DFT results

YClF2 (space group Cmcm) by r²SCAN+SOC -> spin-orbit-induced spin splitting in the valence band 0.00 meV, linear-in-k valence-band spin-splitting parameter 0.00 eV Å, spin splitting of the conduction band 0.00 meV, spin-splitting coefficient α for conduction electrons 0.00 eV Å
PbSbS2Cl (space group P21/m) by r²SCAN+SOC -> spin-orbit-induced spin splitting in the valence band 0.00 meV, linear-in-k valence-band spin-splitting parameter 0.00 eV Å, spin splitting of the conduction band 0.00 meV, spin-splitting coefficient α for conduction electrons 0.00 eV Å
Ba2LaF7 (space group Cm) by r²SCAN+SOC -> spin-orbit-induced spin splitting in the valence band 2 meV, spin splitting of the conduction band 14 meV
KYC8O8 (space group P4/mcc) by r²SCAN+SOC -> spin-orbit-induced spin splitting in the valence band 0.00 meV, linear-in-k valence-band spin-splitting parameter 0.00 eV Å, spin splitting of the conduction band 0.00 meV, spin-splitting coefficient α for conduction electrons 0.00 eV Å
LiTaCl6 (space group P-31m) by r²SCAN+SOC -> spin-orbit-induced spin splitting in the valence band 0.00 meV, linear-in-k valence-band spin-splitting parameter 0.00 eV Å, spin splitting of the conduction band 0.00 meV, spin-splitting coefficient α for conduction electrons 0.00 eV Å
Tl2BaThSe4 (space group P2/m) by r²SCAN+SOC -> spin-orbit-induced spin splitting in the valence band 0.00 meV, linear-in-k valence-band spin-splitting parameter 0.00 eV Å, spin splitting of the conduction band 0.00 meV, spin-splitting coefficient α for conduction electrons 0.00 eV Å
LiHF2 (space group R-3m) by r²SCAN+SOC -> spin-orbit-induced spin splitting in the valence band 0.00 meV, linear-in-k valence-band spin-splitting parameter 0.00 eV Å, spin splitting of the conduction band 0.00 meV, spin-splitting coefficient α for conduction electrons 0.00 eV Å
Ba3As4 (space group Fdd2) by r²SCAN+SOC -> spin-orbit-induced spin splitting in the valence band 0.00 meV, linear-in-k valence-band spin-splitting parameter 0.08 eV Å, spin splitting of the conduction band 0.00 meV, spin-splitting coefficient α for conduction electrons 0.07 eV Å
C16H16O7 (space group Fdd2) by r²SCAN+SOC -> spin-orbit-induced spin splitting in the valence band 0.00 meV, spin splitting of the conduction band 0.00 meV
InAsSe (space group Pnma) by r²SCAN+SOC -> spin-orbit-induced spin splitting in the valence band 0.00 meV, linear-in-k valence-band spin-splitting parameter 0.00 eV Å, spin splitting of the conduction band 0.00 meV, spin-splitting coefficient α for conduction electrons 0.00 eV Å
AlSbSe3 (space group Cmc21) by r²SCAN+SOC -> spin-orbit-induced spin splitting in the valence band 65 meV, spin splitting of the conduction band 20 meV, spin-splitting coefficient α for conduction electrons 0.42 eV Å
BaBiO2F (space group P21/m) by r²SCAN+SOC -> spin-orbit-induced spin splitting in the valence band 0.00 meV, linear-in-k valence-band spin-splitting parameter 0.00 eV Å, spin splitting of the conduction band 0.00 meV, spin-splitting coefficient α for conduction electrons 0.00 eV Å
CaB12H12 (space group C2/c) by r²SCAN+SOC -> spin-orbit-induced spin splitting in the valence band 0.00 meV, linear-in-k valence-band spin-splitting parameter 0.00 eV Å, spin splitting of the conduction band 0.00 meV, spin-splitting coefficient α for conduction electrons 0.00 eV Å
C16H14CdN6 (space group P21/c) by r²SCAN+SOC -> spin-orbit-induced spin splitting in the valence band 0.00 meV, linear-in-k valence-band spin-splitting parameter 0.00 eV Å, spin splitting of the conduction band 0.00 meV, spin-splitting coefficient α for conduction electrons 0.00 eV Å
Rb2Be3S4 (space group Ibam) by r²SCAN+SOC -> spin-orbit-induced spin splitting in the valence band 0.00 meV, linear-in-k valence-band spin-splitting parameter 0.00 eV Å, spin splitting of the conduction band 0.00 meV, spin-splitting coefficient α for conduction electrons 0.00 eV Å
Au2GeTe2 (space group P21/c) by r²SCAN+SOC -> spin-orbit-induced spin splitting in the valence band 0.00 meV, linear-in-k valence-band spin-splitting parameter 0.00 eV Å, spin splitting of the conduction band 0.00 meV, spin-splitting coefficient α for conduction electrons 0.00 eV Å